Compound	Space group	System	Method	Cadmium acceptor depth relative to the valence band edge [eV]	Energy separation between the deepest defect level and the nearest band edge [eV]
Al2GeSe	Pna21	Cd on Al's site	r2SCAN, against HSE06's band edges	0.68	0.68